ScAgGe (scandium silver germanide) (P-62m, #189) was studied in r2SCAN with spin–orbit coupling (remark: The undoped crystal's own electrons and holes change the coefficient by 10 μV/K or more up to 10²⁰ per cm³ at 300 K, up to 10²¹ at 600 K and up to 10²¹ at 900 K, and the second set's often at heavier doping and lower temperature too. Those values, of which some even have their sign reversed, hang on the overlap, and on giving electrons and holes the same relaxation time. r2SCAN can close a real gap. HSE06 gives these bands no gap), where its carrier concentration n = p in the undoped material at room temperature equals 2.7e+20 cm^-3, its carrier concentration n = p in the undoped material at 600 K equals 3.8e+20 cm^-3 and its carrier concentration n = p in the undoped material at 900 K equals 5.1e+20 cm^-3.
Within r2SCAN with spin–orbit coupling, YAlC (yttrium aluminum carbide) (Cmcm, #63) (remark: The undoped crystal's own electrons and holes change the coefficient by 10 μV/K or more up to 10²¹ per cm³ at 300 K, up to 10²¹ at 600 K and up to 10²¹ at 900 K, and the second set's often at heavier doping and lower temperature too. Those values, of which some even have their sign reversed, hang on the overlap, and on giving electrons and holes the same relaxation time. r2SCAN can close a real gap. HSE06 gives these bands no gap) is found to have a carrier concentration n = p in the undoped material at room temperature of 8.8e+20 cm^-3, a carrier concentration n = p in the undoped material at 600 K of 9e+20 cm^-3 and a carrier concentration n = p in the undoped material at 900 K of 9.5e+20 cm^-3.
Pt3Bi2S2 (I213) was studied in r2SCAN with spin–orbit coupling (remark: The undoped crystal's own electrons and holes change the coefficient by 10 μV/K or more up to 10²¹ per cm³ at 300 K, up to 10²¹ at 600 K and up to 10²¹ at 900 K, and the second set's often at heavier doping and lower temperature too. Those values, of which some even have their sign reversed, hang on the overlap, and on giving electrons and holes the same relaxation time. r2SCAN can close a real gap), where its carrier concentration n = p in the undoped material at room temperature equals 1.1e+21 cm^-3, its carrier concentration n = p in the undoped material at 600 K equals 1.2e+21 cm^-3 and its carrier concentration n = p in the undoped material at 900 K equals 1.3e+21 cm^-3.
La2PdS3 (lanthanum palladium sulfide) (C2/c, #15) was studied in r2SCAN with spin–orbit coupling, where its carrier concentration n = p in the undoped material at 900 K equals 3.4e+16 cm^-3.
BaLaAuSe2S (Cmcm, #63) was studied in r2SCAN with spin–orbit coupling, where its carrier concentration n = p in the undoped material at 900 K equals 3e+15 cm^-3.
Cu2CdSiSe4 (I-42m, #121) was studied in r2SCAN with spin–orbit coupling (remark: The undoped crystal's own electrons and holes change the coefficient by 10 μV/K or more up to 10¹⁹ per cm³ at 900 K, and the second set's often at heavier doping and lower temperature too. Those values hang on the gap, and on giving electrons and holes the same relaxation time. r2SCAN usually makes a gap too narrow. HSE06 gives these bands a gap of 1.45 eV), where its carrier concentration n = p in the undoped material at 600 K equals 2.2e+16 cm^-3 and its carrier concentration n = p in the undoped material at 900 K equals 5e+17 cm^-3.
Cu2GaAlTe4 (I-42m) was studied in HSE06 with spin–orbit coupling, where its carrier concentration n = p in the undoped material at 600 K equals 4.4e+15 cm^-3 and its carrier concentration n = p in the undoped material at 900 K equals 1.6e+17 cm^-3.
Ge4Te3Se (R3m) was studied in HSE06 with spin–orbit coupling, where its carrier concentration n = p in the undoped material at room temperature equals 5.5e+15 cm^-3, its carrier concentration n = p in the undoped material at 600 K equals 8.7e+17 cm^-3 and its carrier concentration n = p in the undoped material at 900 K equals 6.1e+18 cm^-3.